crystal	symmetry	method	calculated bandgap [eV]
rhombohedral F15ScZr3	R-3c, no. 167	DFT-HSE06	7.89
orthorhombic Ba6Ca5	Immm, no. 71	DFT-r2SCAN	0.00
triclinic C24H28N2	P-1, no. 2	DFT-HSE06	2.33
rhombohedral GeNb3Ru4	R-3m, no. 166	DFT-r2SCAN	0.00